[HSE] near-interfacial Si DB (back bonds to 2 O and 1 Si) in the SiO2/Si0.75Ge0.25(110) structure with Si0.75Ge0.25 constrained in-plane to the Si lattice, 1.4 angstroms inside the SiO2 (amorphous) from interface 1 (remark: one site in one model; one charge is only metastable; this method missed its lab check): vertical charge transition level above the Si0.75Ge0.25 VBM (charge -1 → 0) = 0.66 eV, Franck-Condon relaxation energy in charge state 0 after the vertical transition from -1 = 0.57 eV, mass-weighted structural difference between the equilibrium geometries in charge states 0 and -1 = 3.1 amu^½ Å
[HSE] missing germanium atom near the interface of pseudomorphic Si0.75Ge0.25 on Si(001), 7.6 Å from interface 1 on the Si0.75Ge0.25 side, at a site with 2 Ge and 2 Si nearest neighbours (remark: one site in one model; one charge is only metastable; this method missed its lab check): vertical charge transition level above the Si0.75Ge0.25 VBM (charge +1 → 0) = 0.06 eV, Franck-Condon relaxation energy in charge state 0 after the vertical transition from +1 = 0.17 eV, mass-weighted structural difference between the equilibrium geometries in charge states +1 and 0 = 4.9 amu^½ Å
[HSE] silicon dangling bond backed by two Si and one Ge near the interface of HfO2/SiO2 on Si0.75Ge0.25(001) biaxially strained to Si, 0.5 Å into Si0.75Ge0.25 from interface 1 (top (001) face of Si0.75Ge0.25, in contact with SiO2) (remark: one site in one model; this method failed its lab check on Si and SiC): vertical charge transition level above the Si0.75Ge0.25 VBM (charge 0 → -1) = 0.93 eV, Franck-Condon relaxation energy in charge state -1 after the vertical transition from 0 = 0.36 eV, vertical charge transition level above the Si0.75Ge0.25 VBM (charge -1 → 0) = 0.14 eV, Franck-Condon relaxation energy in charge state 0 after the vertical transition from -1 = 0.43 eV, mass-weighted structural difference between the equilibrium geometries in charge states 0 and -1 = 3.1 amu^½ Å